DFT results

Calculations on Pt<sub>2</sub>PdLaSi<sub>2</sub> (P-3m1) with r²SCAN yield a states at Fermi level with spin-orbit coupling of 0.29 per eV per atom.